| compound | symmetry | system | theory | ⟨d_NN⟩ [Å] | z_max − z_min of the slab's atomic positions [Å] | separation of the closest pair of atoms [Å] |
|---|---|---|---|---|---|---|
| TiTaNbIr(110) slab | F-43m, #216 | 8.9 Å slab | r²SCAN | 2.669 | 7.076 | 2.596 |
| HfTiSi(001) slab | P4/nmm, #129 | 14.5 Å slab | r²SCAN | 2.686 | 11.97 | 2.658 |
| Mg4IrCu2(0001) slab | R-3m, #166 | 14.1 Å slab | r²SCAN | 2.604 | 12.37 | 2.553 |
| Au5CuSn6(11-20) slab | P-31m, #162 | 11.2 Å slab | r²SCAN | 2.724 | 9.632 | 2.626 |